First-principles data

We ran r²SCAN+rVV10 on the band of the bend of CH bonded to two C and Hf (mixed with the C-C stretch of CH bonded to two C and Hf; the highest in wavenumber of 5 such; 2 modes per cell) at the reacting site after the step O-Hf(C5H5)(NMe2)(OH)* + H2O → O-Hf(C5H5)(OH)2* + HNMe2 (earlier: HfCp(NMe2)3 binds at O-H and loses NMe2 as HNMe2, then H2O replaces the grafted group's NMe2 with OH, releasing HNMe2) on α-cristobalite SiO2(101) with 4.9 single silanols per nm² (1.6 nm² cell) (remark: the product may have lower forms) and found that its assigned motion's contribution to the vibrational band is 57 %.